Computed values

a mean-field microkinetic model on RPBE//rev-vdW-DF2 (worse than guessing on published processes) gives thermal ALD of Rh on Rh(111) from Rh(CH2CHCH2)(CO)2, then NH3, then H2 (doses: 10 Pa for 2 s then 100 Pa for 10 s then 100 Pa for 10 s, with 5 s purges) (remark: this model missed its lab check; the model has no sink for the precursor's carbon, so any that stays limits growth; no sign that the precursor is stable) a highest temperature of the ALD window, scanned from 50 to 400 °C of 150 °C.
a mean-field microkinetic model on optB88-vdW//rev-vdW-DF2 (worse than guessing on published processes) gives thermal Ir ALD on Ir(111) with (EtCp)Ir(CHD) as the precursor, O2 as the first co-reactant and NH3 as the second (doses: 10 Pa for 2 s then 100 Pa for 10 s then 100 Pa for 10 s, with 5 s purges, chd: 1,3-cyclohexadiene) (remark: this model missed its lab check; the model has no sink for the precursor's carbon, so any that stays limits growth; no sign that the precursor is stable; near this end, the outcome rests on a by-product's vapour pressure, which is very unsure; near this end, etching may be this functional's error) a highest temperature of the ALD window, scanned from 50 to 400 °C of 375 °C.
a mean-field microkinetic model on r2SCAN+rVV10//rev-vdW-DF2 (worse than guessing on published processes) predicts that thermal ALD of Mo on Mo(110) from Mo(PhMe)2, then O3, then H2 (doses: 10 Pa for 2 s then 100 Pa for 10 s then 100 Pa for 10 s, with 5 s purges) (remark: this model missed its lab check; depends on steps whose barriers are unknown; the model has no sink for the precursor's carbon, so any that stays limits growth; no sign that the precursor is stable; saturation is unsure, as dense layers rebuild the surface) has a highest temperature of the ALD window, scanned from 50 to 400 °C of 400 °C.
a mean-field microkinetic model on rev-vdW-DF2 (worse than guessing on published processes) gives thermal ALD of Ru on Ru(10-15) from Ru(acac)2(CO)2, then HCOOH (doses: 10 Pa for 2 s then 100 Pa for 10 s, with 5 s purges, acac: acetylacetonate) (remark: this model missed its lab check; every site acts as a step edge in the model; the precursor already loosens a ligand as it lands; the model has no sink for the precursor's carbon, so any that stays limits growth; no sign that the precursor is stable; the precursor may go on decomposing, so the real window may end far lower; the film may be impure; the window has gaps) a highest temperature of the ALD window, scanned from 50 to 400 °C of 400 °C.